DFT results

1. cubic Laves phase LaAl2 in Fd-3m, neutral La vacancy, 24-atom cell, Al-rich: HSE (remark: doubtful: it includes the strain energy of another functional's geometry) formation enthalpy 0.30 eV